Simulation summary

GGA-PBE gives AlNb2C MAX phase an average DOS within approximately ±0.2 eV of the Fermi level of 0.396 states/eV per atom. PBE+D3(BJ) gives CdNSe3 (C2/m) an average DOS within approximately ±0.2 eV of the Fermi level of 0.281 states/eV per atom. TPSS predicts that CaSi (F-43m) has an average DOS within approximately ±0.2 eV of the Fermi level of 3.220 states/eV per atom and an average v_F of 1.358 10⁵ m/s. WC predicts that CoIr2NiSi4 (Pm) (at 12 GPa) has an average DOS within approximately ±0.2 eV of the Fermi level of 0.404 states/eV per atom. PW91 gives Ta6BSi2 (P-62m) an average DOS within approximately ±0.2 eV of the Fermi level of 1.004 states/eV per atom. GGA-PBE gives VO2(R) an average DOS within approximately ±0.2 eV of the Fermi level of 0.514 states/eV per atom, a degree of spin polarisation around E_F of 96.47 % and a maximum site-projected spin moment of 0.839 μB. r²SCAN predicts that Cd2Rh (P4/mmm) ((001)-plane biaxial strain: +0.8%) has an average DOS within approximately ±0.2 eV of the Fermi level of 0.348 states/eV per atom and an average v_F of 7.676 10⁵ m/s. PW91 predicts that WTi (Pm-3m) has an average DOS within approximately ±0.2 eV of the Fermi level of 1.695 states/eV per atom and an average v_F of 4.409 10⁵ m/s.